DFT results

When trigonal Cu$_2$PbSrO$_2$Te$_2$ in P3m1, no. 156 is calculated with r²SCAN+rVV10, the density is 6.692 g/cm³, the mean distance to the nearest neighbour is 2.191 Å, the lattice constant a is 3.924 Å, the lattice constant c is 13.20 Å and the mean distance from the Te site to its 3 nearest neighbours is 2.555 Å.
We ran PET-OMat-S (machine-learned potential) on rhombohedral BAlNAs in R3m, no. 160 and found that its volume is 12.6 Å³/atom.
When AlSnSeS in Ima2 is calculated with r2SCAN meta-GGA, the formation energy is -0.75 eV/atom.
We ran PET-OMAD-S (machine-learned potential) on orthorhombic RhV in Cmmm, no. 65 and found that its formation energy is -0.40 eV/atom.
When La5YAu4Ga2 in I4mm is calculated with DFT (PBEsol), the elastic constant C44 is 23.11 GPa, the Poisson's ratio (Hill average) is 0.366, the longitudinal speed of sound in a polycrystal is 3.223 km/s, the transverse speed of sound in a polycrystal is 1.480 km/s and the elastic Debye temperature is 169.7 K.
When tetragonal AlZn$_2$LiSe$_4$ in I$\bar{4}$, no. 82 is calculated with optB88-vdW, the volume is 23.6 Å³/atom.
When B4AlN2As3 in R3m is calculated with DFT (PBEsol), the density of states within about 0.2 eV of the Fermi level is 0.068 states/eV per atom.
When tetragonal Al$_3$BN$_2$P$_2$ in P$\bar{4}$m2, no. 115 ((001)-plane biaxial strain: +1.6%) is calculated with r2SCAN meta-GGA, the lowest optical phonon at the zone centre (negative if imaginary) is 187.9 cm⁻¹.